DD-r²SCAN run on zinc blende indium(III) phosphide (F-43m, no. 216), indium-site copper (Cu(In)), total spin moment of 1 μB in the -1 charge state and 0 μB in the -2 charge state (remark: such values missed their lab check) finished: Franck–Condon energy E_FC in final charge state -1, from the ground-state geometry of initial charge state -2 = 0.11 eV, dimensionless Huang–Rhys coupling constant S for the defect relaxing in charge state -1 from its charge -2 geometry = 7.4, effective phonon frequency ħΩ for charge state -1 in the -1/-2 configuration coordinate diagram = 13 meV, Franck–Condon energy E_FC in final charge state -2, from the ground-state geometry of initial charge state -1 = 0.12 eV, dimensionless Huang–Rhys coupling constant S for the defect relaxing in charge state -2 from its charge -1 geometry = 7.7, effective phonon frequency ħΩ for charge state -2 in the -1/-2 configuration coordinate diagram = 13 meV
HSE06 run on rutile titania, titanium-site iridium (Ir(Ti)), total spin moment of 0 μB in the -1 charge state and 1 μB in the -2 charge state (remark: depends on the cell's size; such values missed their lab check) finished: Franck–Condon energy E_FC in final charge state -1, from the ground-state geometry of initial charge state -2 = 0.87 eV, dimensionless Huang–Rhys coupling constant S for the defect relaxing in charge state -1 from its charge -2 geometry = 27, effective phonon frequency ħΩ for charge state -1 in the -1/-2 configuration coordinate diagram = 26 meV, effective phonon frequency ħΩ for charge state -2 in the -1/-2 configuration coordinate diagram = 23 meV
HISS run on baddeleyite (zirconium oxide), zirconium-site lead (Pb(Zr)), total spin moment of 1 μB in the +1 charge state and 0 μB in the 0 charge state (remark: from an extrapolated curve; such values missed their lab check) finished: Franck–Condon energy E_FC in final charge state +1, from the ground-state geometry of initial charge state 0 = 1.30 eV, dimensionless Huang–Rhys coupling constant S for the defect relaxing in charge state +1 from its charge 0 geometry = 34
HSE06 run on indium gallium zinc oxide (InGaZnO4) (P2/m, no. 10), missing gallium atom adjacent to indium-site hafnium (V(Ga)–Hf(In)), cations ordered, In site, first shell of 6 O with mean distance 2.19 Å, m_tot = 2 μB at q = 0 and 1 μB at q = -1 (remark: one charge is never the lowest (negative U); such values missed their lab check) finished: Franck–Condon energy E_FC in final charge state 0, from the ground-state geometry of initial charge state -1 = 0.84 eV, dimensionless Huang–Rhys coupling constant S for the defect relaxing in charge state 0 from its charge -1 geometry = 28, effective phonon frequency ħΩ for charge state 0 in the 0/-1 configuration coordinate diagram = 24 meV, Franck–Condon energy E_FC in final charge state -1, from the ground-state geometry of initial charge state 0 = 1.18 eV, dimensionless Huang–Rhys coupling constant S for the defect relaxing in charge state -1 from its charge 0 geometry = 35, effective phonon frequency ħΩ for charge state -1 in the 0/-1 configuration coordinate diagram = 29 meV
DD-r²SCAN run on MgO (Fm-3m), C on O's site, net spin 1 μB at charge +3 and 2 μB at charge +2, in a metastable form at charge +3 (remark: it has rearranged away from the named sites; one charge is never the lowest (negative U); such values missed their lab check) finished: Franck–Condon energy E_FC in final charge state +3, from the ground-state geometry of initial charge state +2 = 1.96 eV, Franck–Condon energy E_FC in final charge state +2, from the ground-state geometry of initial charge state +3 = 2.66 eV
HISS run on m-hafnium dioxide, tungsten in an interstitial position (W(i)), total spin moment of 0 μB in the +4 charge state and 1 μB in the +3 charge state (remark: the spin is unsure; a lower electronic state was found; an unsure charge correction; such values missed their lab check) finished: Franck–Condon energy E_FC in final charge state +4, from the ground-state geometry of initial charge state +3 = 1.05 eV, dimensionless Huang–Rhys coupling constant S for the defect relaxing in charge state +4 from its charge +3 geometry = 25, effective phonon frequency ħΩ for charge state +4 in the +4/+3 configuration coordinate diagram = 35 meV, Franck–Condon energy E_FC in final charge state +3, from the ground-state geometry of initial charge state +4 = 1.03 eV, dimensionless Huang–Rhys coupling constant S for the defect relaxing in charge state +3 from its charge +4 geometry = 26, effective phonon frequency ħΩ for charge state +3 in the +4/+3 configuration coordinate diagram = 34 meV
HSE06 run on hafnium zirconate (HfZrO4) (Pc, no. 7), oxygen self-interstitial (O(i)), M_tot = 0 μ_B at q = +2, M_tot = 1 μ_B at q = +1, metastable state at q = +2 (remark: one charge is never the lowest (negative U); from an extrapolated curve; such values missed their lab check) finished: Franck–Condon energy E_FC in final charge state +2, from the ground-state geometry of initial charge state +1 = 1.54 eV
HSE06 run on beta-trisilicon tetranitride (P6_3/m, no. 176), hydrogen in an interstitial position adjacent to silicon-site titanium (H(i)–Ti(Si)), M_tot = 1 μ_B at q = 0, M_tot = 0 μ_B at q = -1, metastable state at q = 0 (remark: a lower electronic state was found; such values missed their lab check) finished: Franck–Condon energy E_FC in final charge state 0, from the ground-state geometry of initial charge state -1 = 1.75 eV, Franck–Condon energy E_FC in final charge state -1, from the ground-state geometry of initial charge state 0 = 4.00 eV
HISS run on 4H-carborundum, silicon-site ruthenium (Ru(Si)), Si_h site, net magnetic moment 0 μB when the charge is 0 and 1 μB when it is -1 (remark: such values missed their lab check) finished: Franck–Condon energy E_FC in final charge state 0, from the ground-state geometry of initial charge state -1 = 0.34 eV, dimensionless Huang–Rhys coupling constant S for the defect relaxing in charge state 0 from its charge -1 geometry = 4.1, effective phonon frequency ħΩ for charge state 0 in the 0/-1 configuration coordinate diagram = 75 meV, Franck–Condon energy E_FC in final charge state -1, from the ground-state geometry of initial charge state 0 = 0.33 eV, dimensionless Huang–Rhys coupling constant S for the defect relaxing in charge state -1 from its charge 0 geometry = 4.0, effective phonon frequency ħΩ for charge state -1 in the 0/-1 configuration coordinate diagram = 74 meV
HISS run on rutile SnO2 (P42/mnm), N on O's site, net spin 1 μB at charge +4 and 2 μB at charge +3, in a metastable form at charge +3 (remark: it has rearranged away from the named sites; the same atoms are lower as another defect; one charge is never the lowest (negative U); from an extrapolated curve; such values missed their lab check) finished: Franck–Condon energy E_FC in final charge state +3, from the ground-state geometry of initial charge state +4 = 0.88 eV, dimensionless Huang–Rhys coupling constant S for the defect relaxing in charge state +3 from its charge +4 geometry = 29
HSE06 run on h-boron nitride, hydrogen in an interstitial position (H(i)), total spin moment of 0 μB in the +1 charge state and 1 μB in the 0 charge state (remark: one charge is never the lowest (negative U); such values missed their lab check) finished: Franck–Condon energy E_FC in final charge state +1, from the ground-state geometry of initial charge state 0 = 3.15 eV, dimensionless Huang–Rhys coupling constant S for the defect relaxing in charge state +1 from its charge 0 geometry = 16, effective phonon frequency ħΩ for charge state +1 in the +1/0 configuration coordinate diagram = 200 meV, Franck–Condon energy E_FC in final charge state 0, from the ground-state geometry of initial charge state +1 = 1.29 eV, dimensionless Huang–Rhys coupling constant S for the defect relaxing in charge state 0 from its charge +1 geometry = 17, effective phonon frequency ħΩ for charge state 0 in the +1/0 configuration coordinate diagram = 74 meV
HISS run on α-Al2O3 (R-3c), vanadium (V, which isn't a vacancy) on Al's site, net spin 1 μB at charge +1 and 2 μB at charge 0 (remark: such values missed their lab check) finished: Franck–Condon energy E_FC in final charge state +1, from the ground-state geometry of initial charge state 0 = 1.28 eV, dimensionless Huang–Rhys coupling constant S for the defect relaxing in charge state +1 from its charge 0 geometry = 15, effective phonon frequency ħΩ for charge state +1 in the +1/0 configuration coordinate diagram = 80 meV, Franck–Condon energy E_FC in final charge state 0, from the ground-state geometry of initial charge state +1 = 1.37 eV, dimensionless Huang–Rhys coupling constant S for the defect relaxing in charge state 0 from its charge +1 geometry = 16, effective phonon frequency ħΩ for charge state 0 in the +1/0 configuration coordinate diagram = 79 meV
HSE06 run on diamond cubic Si (Fd-3m), Te on Si's site next to Te on Si's site, net spin 0 μB at charge +2 and 1 μB at charge +1 (remark: it has rearranged away from the named sites; such values missed their lab check) finished: Franck–Condon energy E_FC in final charge state +2, from the ground-state geometry of initial charge state +1 = 0.03 eV, dimensionless Huang–Rhys coupling constant S for the defect relaxing in charge state +2 from its charge +1 geometry = 2.1, effective phonon frequency ħΩ for charge state +2 in the +2/+1 configuration coordinate diagram = 16 meV, Franck–Condon energy E_FC in final charge state +1, from the ground-state geometry of initial charge state +2 = 0.03 eV, dimensionless Huang–Rhys coupling constant S for the defect relaxing in charge state +1 from its charge +2 geometry = 1.9, effective phonon frequency ħΩ for charge state +1 in the +2/+1 configuration coordinate diagram = 16 meV
HSE06 run on β-Ga2O3 (C2/m), P on O's site, on the O site with 4 Ga neighbours at a mean 2.01 Å, and after taking an electron on the O site with 3 Ga neighbours at a mean 1.87 Å, net spin 0 μB at charge +7 and 1 μB at charge +6 (remark: it has rearranged away from the named sites; the same atoms are lower as another defect; one charge is never the lowest (negative U); an unsure charge correction; from an extrapolated curve; such values missed their lab check) finished: Franck–Condon energy E_FC in final charge state +6, from the ground-state geometry of initial charge state +7 = 2.43 eV
DD-r²SCAN run on diamond-cubic germanium, substitutional nitrogen adjacent to substitutional aluminum (N(Ge)–Al(Ge)), total spin moment of 0 μB in the 0 charge state and 1 μB in the -1 charge state (remark: one charge is never the lowest (negative U); from an extrapolated curve; such values missed their lab check) finished: Franck–Condon energy E_FC in final charge state -1, from the ground-state geometry of initial charge state 0 = 0.24 eV, dimensionless Huang–Rhys coupling constant S for the defect relaxing in charge state -1 from its charge 0 geometry = 20
r2SCAN run on 2H-tungsten(IV) selenide (P6_3/mmc, no. 194), tungsten-site titanium (Ti(W)), total spin moment of 0 μB in the 0 charge state and 1 μB in the -1 charge state (remark: the spin is unsure; such values missed their lab check) finished: Franck–Condon energy E_FC in final charge state 0, from the ground-state geometry of initial charge state -1 = 0.01 eV, dimensionless Huang–Rhys coupling constant S for the defect relaxing in charge state 0 from its charge -1 geometry = 0.35, effective phonon frequency ħΩ for charge state 0 in the 0/-1 configuration coordinate diagram = 17 meV, Franck–Condon energy E_FC in final charge state -1, from the ground-state geometry of initial charge state 0 = 0.01 eV, dimensionless Huang–Rhys coupling constant S for the defect relaxing in charge state -1 from its charge 0 geometry = 0.36, effective phonon frequency ħΩ for charge state -1 in the 0/-1 configuration coordinate diagram = 17 meV